DFT results

amorphous In-Ga-Zn oxide (In:Ga:Zn = 2:3:1), O atom (of those within 4 Å) whose 1s level changes most at an O vacancy (charge +2) by r2SCAN with half a core hole (remark: such values missed their lab check; a learned potential made the glass; some sites include a lasting rearrangement of the glass) → first-moment (centroid) shift ΔE of the O K-edge absorption versus the same atom in the defect-free host, mean for 36 sites -0.19 eV, first-moment (centroid) shift ΔE of the O K-edge absorption versus the same atom in the defect-free host, lowest of 36 sites -1.17 eV, O K-edge XANES centroid shift vs. the same atom without the defect (max of 36 sites) 0.39 eV, 1σ dispersion of the change in X-ray absorption centroid position at the oxygen K edge over 36 sites 0.32 eV, 8-site average of the K-edge NEXAFS centroid shift for O bonded to 2 In and 1 Ga, with respect to the same atom in the defect-free cell -0.08 eV, ΔE_centroid(O K-edge), defect minus pristine at the same atom, mean of 5 sites bonded to 2 In, 1 Ga and 1 Zn -0.47 eV
HfSiO4 (I41/amd), Ni on Hf's site, charge 0, spin 1, about C1 symmetry, nucleus: Ni with 6 O at 2.02 to 2.21 Å, part of the defect and with the most spin by DD-PBE0 on HSE06 geometries → atomic spin population (Voronoi partitioning) 1.789 electrons
bare Rh(111), Cl atom (bonded to P, and to Rh of the surface) of intact adsorbed PCl3, coverage 1.01 per nm² by r2SCAN ΔSCF on r2SCAN+rVV10 geometries (remark: not checked against measurements; at best metastable, as a reacted form is lower) → ΔBE(Cl 2p3/2) vs. Cl bonded to P in PCl3(g) (adsorbate-free surface work function Φ added) -2.11 eV, Cl 2p3/2 BE shift, initial-state part (adsorbate-free surface WF added, reference: Cl bonded to P in gas-phase PCl3) 0.91 eV, electronic relaxation part of the work-function-corrected chlorine 2p3/2 XPS shift vs. Cl attached to P in PCl3 vapour (Φ of the adsorbate-free surface added) -3.02 eV
monoclinic HfO2, S_O–Sn_Hf complex, charge +1, spin 1/2, on the O site with 3 Hf at a mean 2.08 Å, about C1 symmetry, nucleus: Hf with 7 O at 2.05 to 2.31 Å and 1 S at 2.88 Å, 2.88 Å from the atom with the most spin by hybrid DFT (HSE06) (remark: this charge is never the stable one; the isotropic part lacks core polarization) → ¹⁷⁷Hf HFC principal value Aii (lowest in magnitude) -11.2 MHz, ¹⁷⁷Hf HFC principal value Aii (second largest in magnitude) -12.2 MHz, largest-magnitude principal value of the ¹⁷⁷Hf hyperfine tensor -12.6 MHz
fluorinated monoclinic ZrO2(-111), with 18.0 F per nm², ligand transfer F* + TiCl4 → Cl* + TiFCl3, which hands Cl to a top Zr atom (originally bonded to 5 F and 3 O; already with 1 Cl in place of as many F), 1.33 nm² cell by HSE06-D3(BJ)//r2SCAN+rVV10 (remark: not checked against measurements; the ligand ends on another atom; the starting surface has a lower form; the surface is metastable, as it has a lower form) → ΔEr from isolated reactants to desorbed products -0.03 eV, product desorption energy 0.37 eV
adsorbate-free Co(0001), Cl atom (in Cl4Ta; bonded to Ta, and to 2 Co of the surface; one of 2 alike) of the adsorbed product of the step TaCl5 → TaCl4* + Cl*, adsorbed at a surface density of 1.19 × 10¹⁴ per cm² by r2SCAN on r2SCAN+rVV10 geometries (remark: the product may have lower forms) → Bader atomic charge q(Cl) in the electronic ground state -0.58 e, Bader atomic charge q(Cl) in the core-hole final state, hole charge counted -0.04 e, Bader electrons gained by the adsorbate upon core-hole creation (overestimates the charge transfer) 0.70, initial-state ΔBE(Cl 2p3/2) range across like atoms (max − min) 0.11 eV
amorphous Na2Si2O5, one triplet O2 molecule, at one cell's bottleneck, in a ring of 3 Na, 3 Si and 6 O atoms, centred 1.8 Å from the nearest atom of the undisturbed glass, closest contact O to Na 2.35 Å, at the transition state by r2SCAN+rVV10 (remark: a learned potential made the glass; bonds of the glass change; the search can miss sites where the gas takes an electron or reacts; one of the path's saddles is unconfirmed, so the barrier may be too low) → highest harmonic vibrational wavenumber of the guest in the rigid glass 1560 1/cm, 2nd highest harmonic eigenfrequency of the guest with the glass immobilised 230 1/cm, 3rd largest harmonic wavenumber of the guest species with the host immobilized 190 1/cm, 4th highest harmonic eigenfrequency of the guest with the glass immobilised 150 1/cm, 5th highest harmonic eigenfrequency of the guest with the glass immobilised 130 1/cm
amorphous indium zinc oxide with an atomic In:Zn ratio of 5:1, Zn atom (bonded to 3 O; to 4 O without the defect; 1.59 Å from the defect) (the lower in coupling of 2 such) at an O vacancy (charge 0; the missing O was bonded to 1 In and 2 Zn; nearest metals Zn at 1.6 Å, Zn at 1.6 Å, In at 1.8 Å, In at 3.1 Å and In at 3.6 Å) by HSE06 on r2SCAN geometries (remark: such values missed their lab check; a learned potential made the glass) → ⁶⁷Zn C_Q -15.9 MHz
second transition state in the aqueous oxidation of the Si-Ge bond of Si(OH)2-Ge on an edge of a ten-atom cage cut from silicon and capped with H, as on a (100) face, with Si elsewhere (a cluster model of SiGe) by H2O2, 3 further explicit waters, etchant at 1 mol/L, multistep oxidation; at this point: 2 H transfers by B3LYP-D4/C-PCM → Si–Ge distance to the leaving group 2.460 Å, magnitude of the imaginary vibrational frequency 512 1/cm
the product complex of the gas-phase ligand exchange TaCl5 + Ga(CH3)3 → Ta(CH3)Cl4 + Ga(CH3)2Cl, singlet by r2SCAN-D4//ωB97X-D3(BJ) (remark: not checked against measurements) → ΔH_298 with respect to the isolated reactants -76.8 kJ/mol
Zn_Hf near the a-HfO2/a-InGa3Zn2O8 interface, 1.3 Å into amorphous HfO2 from interface 2, site bonded to 6 O, EF at the VBM of amorphous InGa3Zn2O8, vs hcp Zn and hcp Hf by hybrid DFT (HSE06) (remark: one site in one model; a hybrid's energy for a metal is a doubtful reference; not checked against measurements) → formation energy of the defect with charge q = 0 9.82 eV, formation energy of the defect with charge q = -1 11.03 eV
W (Pm-3n), Ga migration by the vacancy mechanism, on W's site, paired with a vacancy of W by DFT (r2SCAN) (remark: this method missed its lab check on differences between solutes) → intrinsic diffusion activation energy (equilibrium vacancies) 6.53 eV, activation energy for diffusion with a frozen-in vacancy concentration 2.76 eV
bixbyite Y2O3, Ge_Y–H_i complex, charge +1, spin 1/2, on the Y site with 6 O at a mean 2.28 Å, about C1 symmetry, nucleus: Ge with 3 O at 1.81 to 1.85 Å, part of the defect and with the most spin by PBEsol on HSE06 geometries (remark: this charge is never the stable one; the isotropic part lacks core polarization) → isotropic ⁷³Ge hyperfine constant -562 MHz, uniaxial part (A∥ − A_iso)/2 of the Ge-73 hyperfine tensor -14.8 MHz
the aqueous cleavage of the Si-Ge bond of SiH(GeH3)(OH)-GeH3 (a cluster model of SiGe) by OH⁻ with N(CH3)4⁺, 3 further explicit waters, etchant at 1 mol/L, its parts already together, associative path by ωB97M-V/C-PCM//B3LYP-D4 (remark: this method missed its lab check; in ωB97M-V/SMD it lies below a neighboring minimum, so is no barrier from that side) → ΔG of TS2 vs. separated reactants (Si–Ge cleavage, 25 °C) -11.2 kJ/mol
BAs (space group F-43m) doped with S to 2.3×10²¹ cm⁻³ (6.25% substitution of As), periodic dopants in the neutral charge state, lattice vectors of the r2SCAN-relaxed undoped host, spin-orbit effects omitted by TASK on r2SCAN geometries (remark: the same calculation in HSE06 missed its lab check) → calculated bandgap shift of the undoped host with the same number of added electrons and a uniform compensating background -0.039 eV, electron optical effective mass (undoped host, same electron concentration, jellium background) 0.386 m_0, Drude plasma frequency of the pristine host with the same electron concentration and a uniform compensating background 2.85 eV
amorphous indium gallium oxide with an atomic In:Ga ratio of 1:5, O atom (bonded to 1 In and 2 Ga; 3.02 Å from the defect) at an O vacancy holding one H (charge +1; as H on metal; the missing O was bonded to 1 In and 2 Ga; nearest metals Ga at 1.6 Å, In at 2.3 Å, Ga at 2.7 Å, Ga at 2.9 Å and Ga at 3.2 Å) by HSE06 on r2SCAN geometries (remark: such values missed their lab check; a learned potential made the glass; includes a lasting rearrangement of the glass) → ¹⁷O quadrupole coupling constant (C_Q) 5.27 MHz
(101)-oriented alpha-cristobalite SiO2 with 4.9 Q3 Si-OH surface sites per nm², band of the Si-O stretch of OH bonded to Si (mixed with the bend of OH bonded to Si; motion of the slab's own bonds; the lower in wavenumber of 2 such; 2 modes per cell) at the reacting site after the step O-H* + MoOCl4 → O-MoOCl3* + HCl, 1.6 nm² per periodic cell by r2SCAN+rVV10 (remark: the product may have lower forms; less sure, as it couples to atoms that were held) → relative contribution of the named vibration to the band 47 %
PtAl2 (Fm-3m), Co_Pt by DFT (r2SCAN) → Bader charge on Co -4.04 e, μ(Co) 0 Bohr magnetons, relaxation volume -7.1 Å3, d_min(Co-Al) 2.44 Å
amorphous indium zinc oxide with an atomic In:Zn ratio of 1:5, Zn atom (bonded to 4 O; 3.55 Å from the defect) at an O vacancy holding two H (charge +2; as one H on metal and a hydroxyl; the missing O was bonded to 4 Zn; nearest metals Zn at 1.7 Å, Zn at 2.0 Å, Zn at 2.2 Å, Zn at 2.6 Å and In at 3.1 Å) by DFT (r2SCAN) (remark: such values missed their lab check; a learned potential made the glass; includes a lasting rearrangement of the glass) → ⁶⁷Zn C_Q -51.9 MHz, asymmetry ηQ of the quadrupole coupling tensor 0.69
amorphous gallium zinc oxide with an atomic Ga:Zn ratio of 1:1, O atom (bonded to 2 Ga and 2 Zn; 2.62 Å from the defect) at an O vacancy (charge +2; the missing O was bonded to 2 Ga and 1 Zn; nearest metals Ga at 1.6 Å, Ga at 2.0 Å, Zn at 2.0 Å, Zn at 3.0 Å and Zn at 3.4 Å) by DFT (r2SCAN) (remark: such values missed their lab check; a learned potential made the glass; includes a lasting rearrangement of the glass) → ¹⁷O quadrupole coupling constant (C_Q) -4.00 MHz, asymmetry ηQ of the quadrupole coupling tensor 0.39
outward O diffusion at Pd(111), O coverage 10.1 atoms/nm² (6 per cell), most weakly bound atom moving from its most stable subsurface site (depth ≤ 2.15 Å) to its most stable surface site, the rest staying adsorbed by BEEF-vdW on rescaled rev-vdW-DF2 geometries (remark: not checked against measurements; a host atom moved far off its site; metastable, as a structure with a displaced host atom lies lower; the highest saddle may be that of a move along the surface; the saddle leads to a state with another adatom moved) → zero-point-exclusive overall barrier height 0.81 eV
hydroxylated rutile SnO2(110) with 4.7 on-top OH and 4.7 bridging OH per square nanometre, reaction O-GaCl2* + H2O → O-GaCl(OH)* + HCl (co-reactant's ligand exchange; following O-H* + GaCl3 → O-GaCl2* + HCl; the grafted Ga is bonded to one O and one OH of the surface), in-plane supercell area 1.29 nm² by r2SCAN+rVV10 (remark: sensitive to the slab's thickness) → transition-state interatomic distance of the H–Cl bond made in the reaction 1.54 Å, transition-state interatomic distance of the Ga–O bond made in the reaction 1.84 Å, R(O-H) in the transition-state geometry, bond broken 1.23 Å, R(Ga-Cl) in the transition-state geometry, bond broken 3.51 Å, lower bound on the imaginary frequency of the transition state 264 1/cm
a 4-layer stack of GaS in AbbA CaaC AccA CaaC stacking, sites lettered from the bottom, anions in capitals by HSE06-D3(BJ) on r2SCAN+rVV10 geometries (remark: not checked against measurements) → ΔV (top vacuum − bottom vacuum) 6.5 mV, vertical electric polarisation P_2D (upwards taken as positive) 0.058 pC/m
decomposition of surface-bound IrCl(CO)3 to surface-bound Ir(CO)3 and Cl on Ir(111) with 5.8 coadsorbed NH per nm², slab cell with a surface area of 1.03 nm² by RPBE//rev-vdW-DF2 (remark: a bond is so stretched that an adsorbate may be little more than its pieces; the layer rearranges into a higher form than its reference, and a lower one may exist; the saddle has no imaginary mode on a rigid slab) → forward activation barrier from the adsorbed reactant 0.36 eV
Ga vacancy with added H near the interface of SiO2 on the polar faces of GaN, 3.3 Å inside GaN from interface 1, SiO2/GaN on the (0001) Ga face by HISS (remark: one site in one model; the defect moves or rebonds away from this site; an unsure charge correction; the same calculation in HSE06 missed its lab check) → (+4/0) charge transition level above the VBM of GaN 0.64 eV
an O vacancy near the interface of orthorhombic Hf0.5Zr0.5O2(100) on amorphous Al2O3, 5.9 Å into the orthorhombic Hf0.5Zr0.5O2 from interface 1, at a site bonded to 1 Hf + 2 Zr by DFT (r2SCAN) (remark: one site in one model; the defect moves or rebonds away from this site; the same calculation in HSE06 missed its lab check) → ε(+2/0) − E_VBM (orthorhombic Hf0.5Zr0.5O2) 3.71 eV
CH2CCHC(CH2)O* → CH2CCHCCH2* + O* on Al/Cu-terminated η2-CuAl(001) (axes b < c < a) by RPBE//rev-vdW-DF2 (remark: a much lower path may exist) → forward activation barrier from the adsorbed reactant 1.68 eV
sixfold-coordinated site on the α-AlF3 (01-12) surface, reaction Al* + 3 F* + CH4(g) → Al vacancy + AlF2(CH3)(g) + HF(g) at a top Al atom (originally bonded to 6 F), 1.92 nm² slab cell by HSE06-D3(BJ)//r2SCAN+rVV10 (remark: r2SCAN+rVV10 missed its lab check on which materials etch) → net reaction energy per atom removed 6.93 eV
theta-Al2O3 (C2/m), Mg on Al's site next to a vacancy of Al, charge -1, spin 3/2, on the Al site with 4 O at a mean 1.77 Å and the Al site with 6 O at a mean 1.93 Å, about Cs symmetry, nucleus: Al with 6 O at 1.80 to 1.99 Å, part of the defect, 6.25 Å from the atom with the most spin by hybrid DFT (HSE06) (remark: the ground state is unsure; the isotropic part lacks core polarization) → ²⁷Al principal hyperfine constant Aii (smallest in magnitude) -4.30 MHz, principal ²⁷Al hyperfine coupling of second-largest magnitude -4.82 MHz, ²⁷Al principal hyperfine constant Aii (largest in magnitude) -5.34 MHz
amorphous InGaZnO4 with 6.9 OH/nm², band of the Ga-O stretch of O bonded to Al, Ga and In (mixed with the Al-O stretch of O bonded to Al, Ga and In; skeletal bend at In bonded to five O; one mode per cell) at the reacting site before the step O-H* + O-AlMe2* → (O)2AlMe* + CH4 (earlier: AlMe3 monomer binds at O-H and loses Me as CH4), 1.2 nm² per periodic cell by r2SCAN+rVV10 (remark: such values missed their lab check in r2SCAN+rVV10; one small patch, and a learned potential made the glass; noisy force constants) → harmonic frequency 779 1/cm, harmonic frequency of the deuterated isotopologue (D replacing H) 786 1/cm
initially unpassivated ZrN(100) with chlorine adsorbed to an areal density of 2.4 atoms/nm², 0.84 nm² slab cell by r2SCAN+rVV10 → φ 4.48 eV, modification-induced work function change, ΔΦ 2.19 eV
decomposition of surface-bound H2O to surface-bound OH and H on Si-terminated PtSi(011) (b < a < c) bearing an O precoverage of 7.6 per nm², slab cell with a surface area of 1.58 nm² by rev-vdW-DF2 (remark: this method missed its lab check on clean surfaces' barriers; the layer has a lower arrangement that the search missed; the surface itself rearranges; counts from the reactant's rearranged layer; may include a further rebuilding of the surface) → transition-state destabilisation relative to the clean surface, both energies referenced to the gas (positive = less stable) -0.09 eV